Calculated properties

Co_Ti in rutile titanium dioxide was studied in DD-RSH-CAM, where its minimum Co–O interatomic distance in charge state +1 equals 1.93 Å, its displacement of Co from the lattice site in charge state +1 equals 0.00 Å, its minimum Co–O interatomic distance in charge state 0 equals 1.92 Å, its displacement of Co from the lattice site in charge state 0 equals 0.05 Å, its minimum Co–O interatomic distance in charge state -2 equals 2.07 Å and its displacement of Co from the lattice site in charge state -2 equals 0.00 Å.